Simulation summary

| Compound | Space group | System | Functional | Remark | Surface energy [J/m2] |
|---|---|---|---|---|---|
| Zr6RuIn(10-10) surface | R-3, No. 148 | 7.0 Å film | HSE06 hybrid DFT | doubtful: it includes the strain energy of another functional's geometry | 1.7 |